When MnTa2S6 (space group P-1) is calculated with r2SCAN+rVV10, the distance to the convex hull is 31 meV atom⁻¹, the E_coh per atom is 5.34 eV/atom, the D_calc is 5.31 g/cm^3 and the heat of formation with spin-orbit effects included is -1.049 eV/atom.
We ran r2SCAN+U on Cr3O4 (space group I41/amd) and found that its bulk modulus is 171 GPa.